DFT results

Compound	Space group	Case	Theory	Range of the Ni 2p3/2 binding energies over the sites [eV]
LiNiN (lithium nickel nitride)	P-6m2, hexagonal	element: Ni	r²SCAN, with a core hole	0.00